crystal	symmetry	case	method	nearest-neighbour distance dNN of Cu (neighbour: P), charge -1 [Å]	off-center distance of the Cu dopant, charge state -1 [Å]	nearest-neighbour distance dNN of Cu (neighbour: P), charge -2 [Å]	off-center distance of the Cu dopant, charge state -2 [Å]
ordered In0.25Al0.75P	P-43m, cubic	Cu on the In site, alloy with ordered site occupancies	r²SCAN	2.32	0.01	2.31	0.01